Calculated properties

V_Ge near the SiO2/Si0.75Ge0.25(001) interface with Si0.75Ge0.25 coherently strained to Si, at a depth of 4.7 Å in the Si0.75Ge0.25 from interface 2, with 1 Ge + 3 Si as nearest neighbors by HISS (remark: one site in one model; a nearby site is lower; a lower state of another sort isn't counted; the same calculation in HSE06 missed its lab check) → transition level above valence band of Si0.75Ge0.25 (+1/0) 0.20 eV